First-principles data

Calculations on a sheet of beta-GaSe in P63/mmc (4 layers) with PET-OMAD-S+D3(BJ) (machine-learned potential) yield a cleavage energy Ecl of 0.5 J m⁻².